Calculated properties

Task: estimate the DD-PBE0 result for Cl on O's site in amorphous InGaZnO4 of low density (5.53 g/cm³) (at an O site originally bonded to Ga at 1.81 Å, Ga at 1.90 Å, In at 2.14 Å) (remark: a learned potential made the glass; not checked against measurements; one site in one model).
Answer: Fermi level, counted upwards from the conduction band minimum, at which the ion takes two electrons and parts into a neutral O vacancy and a distant ion (charge +1) -0.22 eV

Q: What does DD-PBE0 give for substitutional Cl on the O site in amorphous In-Ga-O (In:Ga = 1:2) (O site originally coordinated by two Ga at 1.94 and 1.97 Å and one In at 2.19 Å) (remark: a learned potential made the glass; not checked against measurements; one site in one model)?
A: The Fermi level, counted upwards from the conduction band minimum, at which the ion takes two electrons and parts into a neutral O vacancy and a distant ion (charge +1) is 0.44 eV.